First-principles data

DFT (LDA) run on zinc blende AlN co-doped with 25% Ca and 12.5% V on the cation sites, relaxed lattice parameters and positions (zero stress), one Al₃₀Ca₁₂V₆N₄₈ SQS, no configurational averaging (remark: not checked against measurements) finished: energy relative to the rock salt phase = -83.9 meV per formula unit